DFT results

| crystal | space group | system | method | remark | result |
|---|---|---|---|---|---|
| dinickel silicide | Pnma | vacancy-mediated Nb diffusion, substitutional on the Ni site, paired with a Ni vacancy, b < a < c setting, chemical potentials limited by the elemental phases or spontaneous vacancy formation, competing compounds neglected | RPBE on r²SCAN geometries | the same calculation in r2SCAN missed its lab check; diffusion in real samples may be far faster | Ea for diffusion, equilibrium cv, Ni-rich 2.55 eV; Ea for diffusion, equilibrium cv, Si-rich 1.78 eV |
| titanium disilicide | Fddd | vacancy-mediated Bi diffusion, substitutional on the Si site, paired with a Si vacancy, a < b < c setting, chemical potentials limited by the elemental phases or spontaneous vacancy formation, competing compounds neglected | PBEsol on r²SCAN geometries | the same calculation in r2SCAN missed its lab check; diffusion in real samples may be far faster | Ea for diffusion, equilibrium cv, Ti-rich 2.42 eV; Ea for diffusion, equilibrium cv, Si-rich 3.43 eV |
| titanium silicon carbide | P63/mmc | vacancy-mediated Bi diffusion, on the Si sublattice, in a pair with one Si vacancy | r2SCAN | this method missed its lab check; diffusion in real samples may be far faster | activation energy of diffusion with equilibrium vacancies, referenced to bulk Si 2.68 eV |
| ditungsten carbide | P-31m | vacancy-mediated Os diffusion, substitutional on the W site, paired with a W vacancy, chemical potentials limited by the elemental phases or spontaneous vacancy formation, competing compounds neglected | RPBE on r²SCAN geometries | the same calculation in r2SCAN missed its lab check; diffusion in real samples may be far faster | Ea for diffusion, equilibrium cv, W-rich 3.86 eV; Ea for diffusion, equilibrium cv, C-rich 3.81 eV |
| VN | P-6m2 | Fe migration by the vacancy mechanism, on N's site, paired with a vacancy of N, rich limits set by the pure elements or spontaneous vacancies, ignoring other compounds | PBEsol on r²SCAN geometries | the same calculation in r2SCAN missed its lab check; an upper bound; diffusion in real samples may be far faster | Ea for diffusion, equilibrium cv, V-rich 3.02 eV; Ea for diffusion, equilibrium cv, N-rich 5.77 eV |
| trinickel silicide | Pm-3m | vacancy-mediated Nb diffusion, substitutional on the Ni site, paired with a Ni vacancy, chemical potentials limited by the elemental phases or spontaneous vacancy formation, competing compounds neglected | optB86b-vdW on r²SCAN geometries | the same calculation in r2SCAN missed its lab check; an upper bound; diffusion in real samples may be far faster | Ea for diffusion, equilibrium cv, Ni-rich 2.15 eV; Ea for diffusion, equilibrium cv, Si-rich 1.55 eV |
| ruthenium monosilicide | Pm-3m | vacancy-mediated Pd diffusion, substitutional on the Si site, paired with a Si vacancy, chemical potentials limited by the elemental phases or spontaneous vacancy formation, competing compounds neglected | optB86b-vdW on r²SCAN geometries | the same calculation in r2SCAN missed its lab check; may not be converged with the cell's size; diffusion in real samples may be far faster | Ea for diffusion, equilibrium cv, Ru-rich 2.98 eV; Ea for diffusion, equilibrium cv, Si-rich 3.58 eV |
| OsAl | Pm-3m | Co migration by the vacancy mechanism, on Al's site, paired with a vacancy of Al, rich limits set by the pure elements or spontaneous vacancies, ignoring other compounds | optB86b-vdW on r²SCAN geometries | the same calculation in r2SCAN missed its lab check; an upper bound; diffusion in real samples may be far faster | Ea for diffusion, equilibrium cv, Os-rich 5.72 eV; Ea for diffusion, equilibrium cv, Al-rich 6.45 eV |
| WSi2 | I4/mmm | Rh migration by the vacancy mechanism, on Si's site, paired with a vacancy of Si, rich limits set by the pure elements or spontaneous vacancies, ignoring other compounds | optB86b-vdW on r²SCAN geometries | the same calculation in r2SCAN missed its lab check; may not be converged with the cell's size; an upper bound; diffusion in real samples may be far faster | Ea for diffusion, equilibrium cv, W-rich 1.96 eV; Ea for diffusion, equilibrium cv, Si-rich 2.42 eV |
| zirconium carbide | Fm-3m | V_Zr migration, self-diffusion, X-rich limits taken at the pure elements or where vacancies form spontaneously, without other compounds of the system | RPBE on r²SCAN geometries | the same calculation in r2SCAN missed its lab check; a lower resting form isn't counted; diffusion in real samples may be far faster | Ea for diffusion, equilibrium cv, Zr-rich 10.96 eV; Ea for diffusion, equilibrium cv, C-rich 10.09 eV |
| rhodium aluminide | Pm-3m | vacancy-mediated Y diffusion, substitutional on the Rh site, paired with a Rh vacancy, chemical potentials limited by the elemental phases or spontaneous vacancy formation, competing compounds neglected | RPBE on r²SCAN geometries | the same calculation in r2SCAN missed its lab check; may not be converged with the cell's size; an upper bound; diffusion in real samples may be far faster | Ea for diffusion, equilibrium cv, Rh-rich 4.58 eV; Ea for diffusion, equilibrium cv, Al-rich 2.99 eV |
| zirconium disilicide | Cmcm | vacancy-mediated Sb diffusion, on Si's site, paired with a Si vacancy, axes c < a < b, rich limits from the pure elements or spontaneous vacancy formation, competing phases ignored | optB86b-vdW on r²SCAN geometries | the same calculation in r2SCAN missed its lab check; diffusion in real samples may be far faster | Ea for diffusion, equilibrium cv, Zr-rich 0.68 eV; Ea for diffusion, equilibrium cv, Si-rich 1.69 eV |